We ran ωB97M-V//r²SCAN+rVV10 on the reaction Sn* + 4 F* + Htfac(g) → Sn vacancy + SnF3(tfac)(g) + HF(g) (tfac = trifluoroacetylacetonate) at a top Sn atom (originally bonded to 5 O and 1 F) on fluorinated rutile SnO₂(110) slab with 9.3 surface F per nm² (1.29 nm² slab cell) (remark: r2SCAN+rVV10 missed its lab check on which materials etch; sensitive to the slab's thickness) and found that its overall reaction energy, normalized per atom removed is 5.64 eV.